1. Ba1 P2 Ta2 (No. 139): HSE06 (remark: without LO-TO splitting) highest-frequency Γ mode without LO–TO splitting 339 1/cm
2. Al4 Ge1 Ir5 (No. 123), +1% uniaxial strain along [110]: PBEsol V/N 14 Å3/atom